Computed values

## AgCuInSe4Tl (I-4, #82)
TPSS results
remark: doubtful: it includes the strain energy of another functional's geometry
excess enthalpy over a mechanical mixture of I-42m AgCuIn2Se4 and I-42m AgCuTl2Se4: 0.433 meV atom⁻¹